DFT results

compound, system, functional, remark, result
reaction iPr-amd* → CH3CH(CH3)NC(CH3)NC(CH3)CH3* + H* on Al-terminated Ni2Al3(10-11), "iPr-amd: N,N'-diisopropylacetamidinate", harmonic transition-state theory on RPBE//rev-vdW-DF2, -, "log10 of the forward rate coefficient in s⁻¹ at 200 °C -3.4; log10 of the forward rate coefficient in s⁻¹ at 300 °C -0.8; log10 of the forward rate coefficient in s⁻¹ at 400 °C 1.1; log10 of the reverse rate coefficient in s⁻¹ per surface site at 300 °C, for unit coverages of the reacting species -1.1"
the reaction Zr(C2H5)Cl3* + H* → ZrCl3* + C2H6* on Al-terminated D023-ZrAl3(110), -, harmonic transition-state theory on rev-vdW-DF2, "this method missed its lab check on barriers; the saddle is only one stage's, and another may be higher; DFT didn't follow the whole path", "log10 k_fwd (s⁻¹ per site, unit coverages) at 200 °C 4.8; log10 k_fwd (s⁻¹ per site, unit coverages) at 300 °C 6.4; log10 k_fwd (s⁻¹ per site, unit coverages) at 400 °C 7.5; log10 of the reverse rate coefficient in s⁻¹ per surface site at 300 °C, for unit coverages of the reacting species 6.8"
CH3CH(CH3)OH* dissociation to CH3C(CH3)OH* + H* on Cl/Rh(111) with 6.0 Cl atoms/nm², lateral cell area: 1.01 nm², harmonic transition-state theory on rev-vdW-DF2, "this method missed its lab check on clean surfaces' barriers; the barrier may be too high, as the path starts above the reactants' lowest state; the barrier may be too low, as DFT didn't follow the whole path; may be too fast, as any rise to the separated fragments isn't counted", log10 of the forward rate coefficient in s⁻¹ at 200 °C 3.5; log10 of the forward rate coefficient in s⁻¹ at 300 °C 5.1; log10 of the forward rate coefficient in s⁻¹ at 400 °C 6.2
reaction Ni(CO)4* → Ni(CO)3* + CO* on Al/Ni-terminated NiAl(110) precovered with 4.3 CO per nm², lateral cell area: 0.94 nm², harmonic transition-state theory on optB88-vdW//rev-vdW-DF2, "the same calculation in rev-vdW-DF2 missed its lab check on clean surfaces' barriers; an adsorbed state may be short-lived; it may split as it lands; may be too fast, as any rise to the separated fragments isn't counted", log10 of the forward rate coefficient in s⁻¹ at 200 °C 12.3; log10 of the forward rate coefficient in s⁻¹ at 300 °C 12.3; log10 of the forward rate coefficient in s⁻¹ at 400 °C 12.3
reaction Ti(N(CH3)2)2Cl2* → Ti(N(CH3)2)2Cl* + Cl* on Al-terminated Al3Ti(110) precovered with 2.9 CH3CH(CH2)CH3 per nm², lateral cell area: 1.4 nm², harmonic transition-state theory on r2SCAN+rVV10//rev-vdW-DF2, "the same calculation in rev-vdW-DF2 missed its lab check on clean surfaces' barriers; the layer rearranges into a higher form than its reference, and a lower one may exist; the barrier may be too high, as the path starts above the reactants' lowest state; the search may have missed a lower arrangement of the layer; may be too fast, as any rise to the separated fragments isn't counted", log10 of the forward rate coefficient in s⁻¹ at 200 °C 6.9; log10 of the forward rate coefficient in s⁻¹ at 300 °C 8.2; log10 of the forward rate coefficient in s⁻¹ at 400 °C 9.2
elementary step cyclo[CH(SiI)CHCHCHCH]* → (Cp)* + SiI* on Ni/Si-terminated (010) NiSi in the b < a < c axis convention, -, harmonic transition-state theory on r2SCAN+rVV10//rev-vdW-DF2, the same calculation in rev-vdW-DF2 missed its lab check on barriers, "log10 of the forward rate coefficient in s⁻¹ at 200 °C 5.2; log10 of the forward rate coefficient in s⁻¹ at 300 °C 6.7; log10 of the forward rate coefficient in s⁻¹ at 400 °C 7.8; log10 of the reverse rate coefficient in s⁻¹ per surface site at 300 °C, for unit coverages of the reacting species 4.3"
CH3OH* dissociation to CH2OH* + H* on O/Ru(0001) with 11.8 O atoms/nm², lateral cell area: 1.02 nm², harmonic transition-state theory on r2SCAN+rVV10//rev-vdW-DF2, "the same calculation in rev-vdW-DF2 missed its lab check on clean surfaces' barriers; the barrier may be too high, as the path starts above the reactants' lowest state", "log10 of the forward rate coefficient in s⁻¹ at 200 °C 0.0; log10 of the forward rate coefficient in s⁻¹ at 300 °C 2.3; log10 of the forward rate coefficient in s⁻¹ at 400 °C 3.9; log10 of the reverse rate coefficient in s⁻¹ per surface site at 300 °C, for unit coverages of the reacting species 8.0; base-10 logarithm of the reaction probability per incident gas molecule at 300 °C, if not blocked by the layer -6.4"
SiFN(CH3)2* → N(CH3)2* + SiF* on Si-terminated Mo5Si3(110), -, harmonic transition-state theory on RPBE//rev-vdW-DF2, -, "log10 of the forward rate coefficient in s⁻¹ at 200 °C 0.0; log10 of the forward rate coefficient in s⁻¹ at 300 °C 2.0; log10 of the forward rate coefficient in s⁻¹ at 400 °C 3.5; log10 of the reverse rate coefficient in s⁻¹ per surface site at 300 °C, for unit coverages of the reacting species 3.6"